Calculated properties

Calculations on tetrakis(dimethylamido)hafnium adsorbed on a full inhibitor layer of (dimethylamino)trimethylsilane (bound by SiMe3(NMe2) → SiC5H14N* + ½ H2; 1.8 per nm²), less one molecule per cell, on Pt (111), bare (1.67 nm² periodic slab, gas held at 10 Pa) with transition-state theory on optB88-vdW//r2SCAN+rVV10 (remark: not checked against measurements; with estimated vibrations) yield a log₁₀ of the equilibrium fractional surface coverage of the undissociated molecule at 250 °C, reactions excluded of 0.0.

Calculations on bis(tert-butylimido)bis(dimethylamido)molybdenum adsorbed on a full inhibitor layer of butylphosphonic acid (bound by BuPO3H2 → PC4H10O3* + ½ H2; 5.6 per nm²), less one molecule per cell, on bare TiN(100) (1.78 nm² cell, gas at 10 Pa) with transition-state theory on optB88-vdW//r2SCAN+rVV10 (remark: not checked against measurements; with estimated vibrations) yield a log₁₀ of the equilibrium fractional surface coverage of the undissociated molecule at 250 °C, reactions excluded of -6.4.

With transition-state theory on r2SCAN+rVV10, we obtain for TiBr4 adsorbed on a full inhibitor layer of (dimethylamino)trimethylsilane (bound by SiMe3(NMe2) + H* → SiC3H9* + C2H7N; 0.7 per nm²) on amorphous SiO2 with a methylated surface, used as a model of SiOCH, having 2.8 Si-CH3 and 1.4 OH per square nanometer (1.45 nm² periodic slab, gas held at 10 Pa) (remark: not checked against measurements; one patch of a glass that a learned potential made; the slab may have a lower form; with estimated vibrations) a log₁₀ of the equilibrium fractional surface coverage of the undissociated molecule at 400 °C, reactions excluded of -10.1.

Calculations on butanethiol adsorbed on bare Ir(111) (1.02 nm² cell, gas at 10 Pa) with transition-state theory on optB88-vdW//r2SCAN+rVV10 (remark: not checked against measurements) yield a log₁₀ of the equilibrium fractional surface coverage of the undissociated molecule at 250 °C, reactions excluded of 0.0.

Calculations on (cyclopentadienyl)tris(dimethylamido)hafnium adsorbed on a full inhibitor layer of pivalic acid (bound by tBuCOOH + OH* → C5H9O2* + H2O; 3.3 per nm²), less one molecule per cell, on amorphous HfO2 surface bearing 6.7 OH groups per nm² (1.19 nm² periodic slab, gas held at 10 Pa) with transition-state theory on ωB97M-V//r2SCAN+rVV10 (remark: not checked against measurements; one patch of a glass that a learned potential made; with estimated vibrations) yield a log₁₀ of the equilibrium fractional surface coverage of the undissociated molecule at 250 °C, reactions excluded of -4.0.

Calculations on (dimethylamino)dimethyl(3,3,3-trifluoropropyl)silane adsorbed on bare Cu(111) (0.88 nm² cell, gas at 10 Pa) with transition-state theory on r2SCAN+rVV10 (remark: crowded by its periodic images) yield a log₁₀ of the equilibrium fractional surface coverage of the undissociated molecule at 250 °C, reactions excluded of -4.8.

Calculations on tetrakis(dimethylamido)hafnium adsorbed on a full inhibitor layer of CF3COOH (bound by CF3COOH + NH2* → C2O2F3* + NH3; 3.4 per nm²) on amorphous Si3N4 with 4.3 NH2 and 4.3 NH per nm² (1.16 nm² cell, gas at 10 Pa) with transition-state theory on rev-vdW-DF2//r2SCAN+rVV10 (remark: not checked against measurements; one patch of a glass that a learned potential made; the slab has a lower form; with estimated vibrations) yield a log₁₀ of the equilibrium fractional surface coverage of the undissociated molecule at 250 °C, reactions excluded of -10.1.

Calculations on MoO2Cl2 adsorbed on a full inhibitor layer of ethanol (bound by EtOH → C2H5O* + ½ H2; 5.7 per nm²), less one molecule per cell, on Ru (0001), bare (1.57 nm² periodic slab, gas held at 10 Pa) with transition-state theory on r2SCAN+rVV10 (remark: not checked against measurements; it binds more strongly between the inhibitors; the adsorbed precursor is ionized, so this holds only at about one per cell; with estimated vibrations) yield a log₁₀ of the equilibrium fractional surface coverage of the undissociated molecule at 400 °C, reactions excluded of -8.2.

Calculations on aniline adsorbed on amorphous TiO2 surface bearing 4.1 OH groups per nm² (1.46 nm² periodic slab, gas held at 10 Pa) with transition-state theory on rev-vdW-DF2//r2SCAN+rVV10 (remark: not checked against measurements; one patch of a glass that a learned potential made) yield a log₁₀ of the equilibrium fractional surface coverage of the undissociated molecule at 250 °C, reactions excluded of -4.0.

Calculations on H2 adsorbed on Cu2O(100) with 5.6 bridging OH per nm² (a model of copper's native oxide), carrying the product of Ru(EtCp)2 → C14H17Ru* + H* (by C-H scission, and then H2O leaves to the gas, taking the surface's OH with it) (1.43 nm² periodic slab, gas held at 10 Pa) with transition-state theory on rev-vdW-DF2//r2SCAN+rVV10 (remark: not checked against measurements; the precursor's own reaction is doubtful; the reference surface relaxed to a lower form) yield a log₁₀ of the equilibrium fractional surface coverage of the undissociated molecule at 250 °C, reactions excluded of -7.8.

With transition-state theory on r2SCAN+rVV10, we obtain for MoCl5 adsorbed on bare (001) face of TiSi2 in the C54 structure (Strukturbericht notation) (1.57 nm² periodic slab, gas held at 10 Pa) (remark: not checked against measurements; the slab has a lower form) a log₁₀ of the equilibrium fractional surface coverage of the undissociated molecule at 250 °C, reactions excluded of 0.0.

Calculations on Mo(CO)6 adsorbed on a full inhibitor layer of CF3COOH (bound by CF3COOH → C2OF3* + O* + ½ H2; 3.4 per nm²) on W (110), bare (1.48 nm² periodic slab, gas held at 10 Pa) with transition-state theory on r2SCAN+rVV10 (remark: not checked against measurements; with estimated vibrations) yield a log₁₀ of the equilibrium fractional surface coverage of the undissociated molecule at 250 °C, reactions excluded of -10.1.